Calculated properties

B8 aluminum arsenide (+2% uniaxial strain parallel to [0001]) was studied in hybrid DFT (HSE06), where its theoretical bandgap equals 0.00 eV. When unstrained AlAs (cubic, F-43m) is measured, the band gap is 2.16 eV (indirect).
Zn2Rh3Y3Mg [Amm2, No. 38] was studied in PET-MAD-S 1.6 (machine-learned potential), where its average volume per atom equals 19.3 A^3/atom.